Calculated properties

Crystal; System; Method; Result
face-centred cubic aluminum (111) surface carrying one sulfur adatom per surface cell; 111 Å² surface cell; r2SCAN; mean Al-S bond length between added atoms and the substrate 2.34 Å
RhAl(110) (CsCl structure type) with a single S atom adsorbed per surface supercell; 100 Å² surface cell; r2SCAN; "mean Al-S bond length between added atoms and the substrate 2.28 Å; mean Rh-S bond length between added atoms and the substrate 2.69 Å"